Calculated properties

## Co3Hg2O7 in Cm
two-component LDA results
lifetime of delocalized positrons in the perfect lattice: 293 ps